DFT results

H-terminated Si(100)-(2×1) (initially one H per dimer atom) with 5.1 H atoms per nm² replaced by F, recoil ejection of SiF from the surface, single trajectory, recoil energy 8.61 eV, whole SiF group kicked along the outward surface normal, 3 Si–Si bonds to the surface, group's Si atom 1.52 Å below the topmost atom, 1.18 nm² cell, 0 K | r2SCAN molecular dynamics | force pulling the SiF fragment back toward the surface at 100.3 fs 0.73 eV/Å | force pulling the SiF fragment back toward the surface at 125.8 fs 0.49 eV/Å
Si0.5Ge0.5(100)-(2×1), with one H on each dimer atom, then modified (H replaced by F: 3.3 per nm²), recoil ejection of SiF from the surface, kick along the outward normal to the group SiF as a whole, which has 3 Si-Ge bonds to the surface and whose Si lies 1.52 Å below the highest atom, 1.22 nm² cell at 0 K, one trajectory after a recoil of 7.502 eV | r2SCAN molecular dynamics | force pulling the SiF fragment back toward the surface at 10.3 fs 3.41 eV/Å | force pulling the SiF fragment back toward the surface at 20.8 fs 4.18 eV/Å | force pulling the SiF fragment back toward the surface at 32.8 fs 2.05 eV/Å | force pulling the SiF fragment back toward the surface at 47.8 fs 1.04 eV/Å | force pulling the SiF fragment back toward the surface at 65.8 fs 1.05 eV/Å | force pulling the SiF fragment back toward the surface at 85.3 fs 0.94 eV/Å
β-Si3N4(0001) with 6.0 F and 6.0 NH per nm², recoil ejection of SiF from the surface, kick 25° from the outward normal at a random open azimuth to the group SiF as a whole, which has 3 Si-N bonds to the surface and whose Si lies 1.28 Å below the highest atom, 1.50 nm² cell at 0 K, one trajectory after a recoil of 21.89 eV | r2SCAN molecular dynamics | force pulling the SiF fragment back toward the surface at 69.57 fs 1.97 eV/Å | force pulling the SiF fragment back toward the surface at 92.06 fs 1.75 eV/Å | force pulling the SiF fragment back toward the surface at 125.03 fs 0.17 eV/Å